Computed values

Compound, Symmetry, Functional, Result
Sc6SnGe2S3, No. 12, r²SCAN, nearest neighbours (Sc–S) 2.61 Å; nearest neighbours (Sc–Ge) 2.70 Å; nearest neighbours (Sc–Sn) 2.83 Å
Fe(SO4)2, No. 146, r2SCAN+U, mean Bader charge (Fe) 2.09 e; mean Bader charge (S) 4.12 e; mean Bader charge (O) -1.29 e
GdSeF, No. 129, r²SCAN, hole mass (in the ab plane) 0.44 m_e; hole mass (along c) 6.9 m_e
CrRh3Ga2, No. 164, r²SCAN, plasma frequency 1.87 eV; rms Fermi velocity 1.73 ×10⁵ m/s; resistivity times mean free path 27.5 ×10⁻¹⁶ Ω m²; lowest plasma frequency 1.61 eV; highest plasma frequency 2.29 eV; resistivity times mean free path along best axis 19.5 ×10⁻¹⁶ Ω m²
Hf4TiN5, No. 87, r²SCAN, site moments (Ti) 0.33 μB
LaAu(CO3)2, No. 15, r2SCAN shifted to the HSE06 gap, refractive index at 589 nm (along b) 1.78; refractive index at 589 nm (at 12° from a) 1.81; refractive index at 589 nm (at 47° from c) 1.88
La2CuGa, No. 59, r²SCAN, reflectance (450 nm) 56 %; reflectance (550 nm) 58 %; reflectance (633 nm) 64 %; reflectance (650 nm) 64 %
Cs2Al2Sb2O7, No. 164, r²SCAN, gap slope with pressure -29.0 meV/GPa; computed gap slope with log volume 1.09 eV; computed least direct gap slope with log volume 0.78 eV; hydrostatic bulk modulus 37.7 GPa
NiFe2Te2, No. 72, r2SCAN+rVV10, "electrons per atom (filled shells, Ni 3d) 8.9; band centre from the Fermi level (filled shells, Ni 3d) -2.14 eV; electrons per atom (filled shells, Fe 3d) 6.7; band centre from the Fermi level (filled shells, Fe 3d) -3.24 eV; electrons per atom (filled shells, Te 5s) 1.9; band centre from the Fermi level (filled shells, Te 5s) -12.13 eV"
CaMnC, No. 129, r2SCAN+rVV10, states at the Fermi level 0.25 per eV per atom
Y4SnPS2, P2/m, r²SCAN, "band centre from the Fermi level (filled shells, P 3p) -3.17 eV; electrons per atom (filled shells, S 3p) 4.7; band centre from the Fermi level (filled shells, S 3p) -4.99 eV"
Nb3SeCl7, No. 156, r2SCAN+rVV10 shifted to the HSE06 gap, computed onset above band gap 0.00 eV; onset of direct absorption at 10 per μm 1.83 eV; direct absorption at 589 nm 7.0 per μm; efficiency of an ideal solar cell 0.5 μm thick by direct absorption 27.0 %